{"compound": "ScPd9Bi2 intermetallic", "space_group": "P4/mmm", "method": "r2SCAN meta-GGA", "computed E_g (with SOC) [eV]": 0.00}
{"compound": "KNaSi2O5", "space_group": "P21/c", "method": "r2SCAN meta-GGA", "energy separation between the two highest valence bands [eV]": 0.00}
{"compound": "CrPt12Sn3", "space_group": "P4/mmm", "method": "r2SCAN meta-GGA", "worst-axis resistivity scaling figure of merit ρ_0 × λ [×10⁻¹⁶ Ω m²]": 54.3, "transport spin polarization P_t [%]": 21}
{"compound": "CuFeV2O7", "space_group": "C2", "method": "r2SCAN+U", "mean Bader charge on copper atoms [e]": 0.98, "mean Bader charge on iron atoms [e]": 1.99, "mean Bader charge on vanadium atoms [e]": 2.29, "mean Bader charge on oxygen atoms [e]": -1.08}
{"compound": "Mg6Zn2Ga", "space_group": "Immm", "method": "r2SCAN meta-GGA", "worst-axis resistivity scaling figure of merit ρ_0 × λ [×10⁻¹⁶ Ω m²]": 15.1}
{"compound": "Cu3VTe2S2", "space_group": "Cmm2", "method": "r2SCAN meta-GGA", "energy separation between the two highest valence bands [eV]": 0.01}
{"compound": "francium lithium magnesium telluride FrLiMgTe2", "space_group": "I-4m2", "method": "r2SCAN+rVV10", "energy separation between the two highest valence bands [eV]": 0.00}
{"compound": "CoNi15 intermetallic", "space_group": "P4/mmm", "method": "r2SCAN meta-GGA", "elastic stiffness C11 [GPa]": 390, "elastic stiffness C12 [GPa]": 87.2, "elastic stiffness C13 [GPa]": 171, "elastic stiffness C33 [GPa]": 311, "elastic stiffness C44 [GPa]": 147, "elastic stiffness C66 [GPa]": 68.2}